DFT-HSE06 gives Ni replacing Co in SrCo$_{2}$C$_{2}$ (I4/mmm) (site fraction 1/10) (remark: doubtful: it includes the strain energy of another functional's geometry) a ΔE$_{sub}$ of 0.1 eV. r2SCAN+rVV10 predicts that the (10$\bar{1}$0) surface of Sc$_{3}$FeGa$_{3}$Sn$_{2}$ (P$\bar{6}$2m) (12.0 Å thin film) has a surface energy per unit area of 1.2 J/m2.